crystal	system	theory	remark	result
stack of nitrided SiO2 on Si(110)	interface no. 2	DFT-r2SCAN	one small model of the interface; the same calculation in HSE06 missed its lab check	VBO (VBM of Si minus VBM of amorphous SiO2) 3.07 eV; CBO, CBM of a-SiO2 minus CBM of Si 2.53 eV
a stack of Al2SiO5 on GaN(0001)	interface 2, the N face, (000-1), of GaN against Al2SiO5	DFT-r2SCAN	one small model of the interface; the same calculation in HSE06 missed its lab check	valence band offset, E_VBM(GaN) − E_VBM(a-Al2SiO5) 0.71 eV; conduction band offset, EC(a-Al2SiO5) − EC(GaN) 1.54 eV
Si(110) substrate with a SiO2 interfacial layer (IL) under HfO2	interface 2, the first interface of SiO2 with HfO2	DFT-r2SCAN	one small model of the interface; the same calculation in HSE06 missed its lab check	ΔEV, EV(a-SiO2) − EV(a-HfO2) -0.75 eV; conduction band offset (CBO) of amorphous HfO2 relative to amorphous SiO2, positive if the HfO2 CBM is higher -1.16 eV
stack of SiO2 on the polar faces of 4H-SiC (model 3)	interface 2, the C face, (000-1), of 4H-SiC against SiO2	DFT-r2SCAN	one small model of the interface; the same calculation in HSE06 missed its lab check	valence band offset (VBM of 4H-SiC less that of amorphous SiO2) 2.21 eV; conduction band offset (CBM of amorphous SiO2 less that of 4H-SiC) 1.55 eV